{"compound": "(2×1) Si(100) with F on every dimer atom, one each", "system": "etch step F2(g) → F (on a further Si) + F (on its neighbour Si and the site's own Si), with the surface's Si-Si (the named bond) parted (the first reaction of F2 near the Si-Si back bond of (*Si)2(*SiF)SiF), surface unit cell of 1.18 nm²", "method": "r²SCAN+rVV10", "remark": "not checked against measurements", "adsorption energy of the unreacted molecule (negative = exothermic) [eV]": -0.23, "reaction energy ΔE_r from the isolated reactants to the product [eV]": -5.90}